* gas-phase reaction SbCl3(SMe2) → SbCl3 + Me2S: r2SCAN-D4//PBE0-D3(BJ) (remark: not checked against measurements) bond dissociation energy at 298 K (as an enthalpy) 41.3 kJ/mol
* H transfer from adsorbed cyclo[CH$_2$CH$_2$CH$_2$CHCHCH] to the Ir(211) surface to form adsorbed chd, chd: 1,3-cyclohexadiene: rev-vdW-DF2 (remark: this method missed its lab check) activation barrier relative to the adsorbed reactant 0.37 eV
* the reaction cyclo[C(CHCH2)CHCHCHCH]* → cyclo[C(CHCH)CHCHCHCH]* + H* on Rh(111): rev-vdW-DF2 (remark: not checked against measurements) reaction energy for separately adsorbed reactants and products 0.00 eV
* gas-phase reaction Si(NMe2)3(OEt) → Si(NMe2)3(OH) + C2H4: transition-state theory on r2SCAN-D4//PBE0-D3(BJ) (remark: not checked against measurements) log10 of the high-pressure-limit rate constant in s⁻¹ at 200 °C -14.2, log10 of the high-pressure-limit rate constant in s⁻¹ at 300 °C -9.3, log10 of the high-pressure-limit rate constant in s⁻¹ at 400 °C -5.9
* amorphous InGaZnO4 of low density (5.24 g/cm³), Zn atom (bonded to 4 O; 3.73 Å from the defect) at interstitial H (charge -1; as a hydroxyl; nearest metals Ga at 2.4 Å, Zn at 2.8 Å, In at 2.9 Å, Ga at 3.0 Å and Ga at 3.2 Å): r²SCAN (remark: not checked against measurements; a learned potential made the glass; it may ionize in a larger cell; metals trap two of the electrons, and in HSE06 such forms are almost never as stable as charge +1; includes a lasting rearrangement of the glass; without the cell's charged background, about 0.2 eV higher per unit of positive charge; with the core hole its sign may differ) initial-state Zn 1s binding energy relative to the average for zinc in the defect-free film -0.49 eV, initial-state zinc 1s core-electron binding energy minus that of the same atom without the defect -0.04 eV
* amorphous InGaZnO_x (In/Ga/Zn molar ratio 2/3/1), Ga atom (bonded to 4 O; 2.32 Å from the defect) at an O vacancy (charge +2; the missing O was bonded to 1 In and 2 Ga; nearest metals In at 2.1 Å, Ga at 2.3 Å, Ga at 2.5 Å, Ga at 2.6 Å and Ga at 3.5 Å): HSE06 on r2SCAN geometries (remark: such values missed their lab check; a learned potential made the glass; the sign means little, as η is near 1) ⁷¹Ga NMR quadrupolar coupling parameter C_Q 16.8 MHz
* amorphous InGaZnO_x (In/Ga/Zn molar ratio 1/1/4), Zn atom (bonded to 3 O and 1 H; to 4 O without the defect; 1.73 Å from the defect) at an O vacancy holding one H (charge +1; as H on metal; the missing O was bonded to 1 Ga and 2 Zn; nearest metals Ga at 1.7 Å, Zn at 1.9 Å, Zn at 2.9 Å, Ga at 3.4 Å and Zn at 3.4 Å): r²SCAN (remark: such values missed their lab check; a learned potential made the glass) ⁶⁷Zn C_Q -14.9 MHz, electric field gradient asymmetry parameter 0.50
* the reaction Co(CO)3(NO)* → Co(CO)3* + NO* on Si-terminated CoSi2(111): optB88-vdW//rev-vdW-DF2 (remark: the same calculation in rev-vdW-DF2 missed its lab check; the path may rise further; only an estimate, as no saddle converged) activation barrier relative to the adsorbed reactant 0.48 eV, E$_{TS}$ − E(gas-phase reactant) -0.03 eV
* unsupported (110) nanosheet comprising 6 cationic layers of t-HfO$_2$ (P42/nmc), indices for (a, b, c) = (3.6, 3.6, 5.2) Å, 1 H$_2$O(ads) per 26 Å² on each side: r2SCAN+rVV10 (remark: not checked against measurements; it may have no barrier to the lower form; sensitive to the arrangement of H; only metastable; the k-mesh can miss a band edge) ionization energy (IE) on the side with the higher vacuum energy 6.87 eV, ionization energy of the surface with the lower vacuum level 6.84 eV, electron affinity of the surface with the higher vacuum level 2.26 eV, electron affinity relative to the lower of the film's two vacuum levels 2.23 eV, calculated VBM–CBM gap (counting any surface states) 4.61 eV
* beta-Si3N4 (P63/m), vacancy of Si, charge 0, spin 1, about Cs symmetry, nucleus: N with 3 Si at 1.73 to 1.74 Å, 2.73 Å from the atom with the most spin, mean of 2 alike: PBEsol on HSE06 geometries a$_{iso}$(¹⁴N) 1.52 MHz, dipolar hyperfine coupling T of ¹⁴N (A∥ = A$_{iso}$ + 2T) 1.61 MHz, C$_Q$(¹⁴N) -1.72 MHz, Voronoi spin population of the atom 0.061 electrons
* gaseous Bi(OMe)3, name: trimethoxobismuth: ωB97M-V without VV10//ωB97X-D3(BJ) dipole moment 0.60 D
* alpha-alumina, P$_{\mathrm{Al}}$, charge state +2, free-carrier scattering neglected, defect concentration 1 × 10²⁰ cm⁻³, directionally averaged: HSE06 (partly with r2SCAN force constants) + T-matrix and Boltzmann transport (remark: the same calculation in r2SCAN missed its lab check on dopants that give free carriers; the defect's scattering is probably a little low) lattice thermal conductivity κ$_L$ at 300 K including only the force-constant perturbation of the defect 33.4 W/m-K
* PdBa (#63), r2SCAN-optimized geometry with lattice parameters a < c < b: r²SCAN areal ballistic conductance for transport normal to the (111) plane 0.0867 ×10¹⁵ S/m²
* otherwise H-passivated Si(001)-2×1 surface with rebonded SB steps, reaction SiH3Cl(g) → SiH2Cl* + H* (dissociative adsorption) at two neighbouring rebonded atoms at a step's foot (bare Si and bare Si), surface cell area 4.73 nm²: r2SCAN+rVV10 transition-state interatomic distance of the Si–Si bond made in the reaction 3.01 Å, TS distance between the H and Si atoms that become bonded 2.32 Å, R(Si-H) in the transition-state geometry, bond broken 1.51 Å, lower bound on ν‡ (imaginary mode, absolute value) 196 cm⁻¹
* the gas-phase ion-pair formation e⁻ + TiCpCl → TiCp⁺ + Cl⁻ + e⁻: CCSD(T)//ωB97X-D3(BJ) (remark: not checked against measurements) 0 K thermochemical threshold energy 7.57 eV
* OH-terminated anatase TiO$_2$(001) (4.7 terminal OH nm⁻²), Hf atom (in C11H24HfN3; bonded to 3 N and 5 C, and to O of the surface) of reacted HfCp(NMe2)3 (turned into C11H24HfN3 (with H from the slab, on O)), adsorbate coverage of 0.78 per nm²: PBEsol ΔSCF on r2SCAN+rVV10 geometries (remark: its lab check passed, but had no case like this; the real surface's full reconstruction is left out; its calibration, in a metal, may not carry over; other products may be lower; less sure for a transition metal in a compound) Hf 4f7/2 XPS binding energy referred to the vacuum level of the surface before adsorption and calibrated to a single measured peak 20.57 eV